DFT results

Task: estimate the r2SCAN+SOC result for the (110) face of V9Mo2 (C2/m, no. 12) (7.9 Å film).
Answer: density of electronic states g(E) within roughly 0.2 eV on either side of the Fermi level 1.225 states/eV per atom

Task: estimate the vdW-DF3-opt1 result for the (100) face of TaAu5 (C2/m, no. 12) (11.9 Å film).
Answer: density of electronic states g(E) within roughly 0.2 eV on either side of the Fermi level 0.432 states/eV per atom

Task: estimate the r2SCAN result for ZrPdIn2 (P4/mmm, no. 123).
Answer: density of electronic states g(E) within roughly 0.2 eV on either side of the Fermi level 0.382 states/eV per atom and average vF 6.460 10⁵ m/s

Task: estimate the r2SCAN+rVV10 result for an ultrathin sheet of PdTa2Te6 (C2/m, no. 12) (1 layer).
Answer: density of electronic states g(E) within roughly 0.2 eV on either side of the Fermi level 0.222 states/eV per atom

Task: estimate the v2-sregTM result for the (001) face of Pt8PdCu2 (C2/m, no. 12) (11.8 Å film).
Answer: density of electronic states g(E) within roughly 0.2 eV on either side of the Fermi level 1.248 states/eV per atom

Task: estimate the vdW-DF3-opt1 result for In3Te2 (R-3m).
Answer: density of electronic states g(E) within roughly 0.2 eV on either side of the Fermi level 0.345 states/eV per atom

Task: estimate the r2SCAN result for the (001) surface of DySe (Fm-3m) (11.5 Å film).
Answer: density of electronic states g(E) within roughly 0.2 eV on either side of the Fermi level 2.196 states/eV per atom, spin polarisation in the vicinity of the Fermi level -88.63 % and maximum site-projected spin moment 4.453 μ_B

Q: What does vdW-DF2 give for a thin film exposing the (110) face of FeCo5Al4 (about 8 Å thick)?
A: The density of electronic states g(E) within roughly 0.2 eV on either side of the Fermi level is 0.670 states/eV per atom, the spin polarisation in the vicinity of the Fermi level is -9.92 % and the maximum site-projected spin moment is 2.698 μ_B.

Q: What does r2SCAN give for the (001) surface of InSn2 (I4/mmm) (7.4 Å film) (remark: doubtful)?
A: The density of electronic states g(E) within roughly 0.2 eV on either side of the Fermi level is 0.676 states/eV per atom.

Task: estimate the PBEsol+SOC result for the (10-10) face of MnFe (P-3m1, no. 164) (4.2 Å film) (remark: doubtful).
Answer: density of electronic states g(E) within roughly 0.2 eV on either side of the Fermi level 1.262 states/eV per atom, maximum site-projected spin moment 2.060 μ_B and largest magnitude of the atomic orbital moment μL 0.056 μ_B

Task: estimate the PBEsol result for the (0001) face of Sc3Zr (P6_3/mmc, no. 194) (7.6 Å film).
Answer: density of electronic states g(E) within roughly 0.2 eV on either side of the Fermi level 1.777 states/eV per atom

Q: What does PBEsol give for the (010) face of Ge3Se4 (C2/m, no. 12) (3.7 Å film) (remark: doubtful)?
A: The density of electronic states g(E) within roughly 0.2 eV on either side of the Fermi level is 0.341 states/eV per atom.

Task: estimate the HSE06 result for the (11-20) surface of Y2CuAs2 (P63/mmc) (8.1 Å film).
Answer: density of electronic states g(E) within roughly 0.2 eV on either side of the Fermi level 0.441 states/eV per atom

Q: What does PBEsol give for Cr3GaC (Cmcm, no. 63) (remark: doubtful)?
A: The density of electronic states g(E) within roughly 0.2 eV on either side of the Fermi level is 0.940 states/eV per atom.

Task: estimate the PBEsol result for Ag4Al5 (P-1, no. 2).
Answer: density of electronic states g(E) within roughly 0.2 eV on either side of the Fermi level 0.296 states/eV per atom

Q: What does TM give for HfTi2V2N5 (I4/mmm, no. 139)?
A: The density of electronic states g(E) within roughly 0.2 eV on either side of the Fermi level is 0.549 states/eV per atom.

Task: estimate the r2SCAN+D3(BJ)-ATM+SOC result for the (11-20) face of LaIrZn (P-6m2, no. 187) (10.8 Å film).
Answer: density of electronic states g(E) within roughly 0.2 eV on either side of the Fermi level 0.505 states/eV per atom

Task: estimate the r2SCAN result for the (110) face of Mn3Pt2Ni5 (Pmmm, no. 47) (6.3 Å film).
Answer: density of electronic states g(E) within roughly 0.2 eV on either side of the Fermi level 0.648 states/eV per atom, spin polarisation in the vicinity of the Fermi level -55.84 % and maximum site-projected spin moment 4.056 μ_B

Q: What does HSE06 give for a (001) film of CaPd2Sn (about 11 Å thick (on the ordered crystal's own axes), with Sr for the outermost Ca)?
A: The density of electronic states g(E) within roughly 0.2 eV on either side of the Fermi level is 0.292 states/eV per atom.

Q: What does r2SCAN give for the (11-20) face of Cu6InSn (P-6m2, no. 187) (8.1 Å film) (remark: doubtful)?
A: The density of electronic states g(E) within roughly 0.2 eV on either side of the Fermi level is 0.320 states/eV per atom.

Q: What does r2SCAN give for the (11-20) face of La2BiS (R-3m, no. 166) (10.9 Å film)?
A: The density of electronic states g(E) within roughly 0.2 eV on either side of the Fermi level is 0.449 states/eV per atom.

Task: estimate the HSE06 result for the (101) surface of Ti5RhSb2 (I4/mcm) (6.9 Å film).
Answer: density of electronic states g(E) within roughly 0.2 eV on either side of the Fermi level 0.689 states/eV per atom

Q: What does PBEsol give for the (100) face of YRh2Zn4 (P4_2/mnm, no. 136) (7.4 Å film) (remark: doubtful)?
A: The density of electronic states g(E) within roughly 0.2 eV on either side of the Fermi level is 0.405 states/eV per atom.

Task: estimate the PBEsol result for the (001) face of NiZnAs (P4/nmm, no. 129) (16.6 Å film).
Answer: density of electronic states g(E) within roughly 0.2 eV on either side of the Fermi level 0.541 states/eV per atom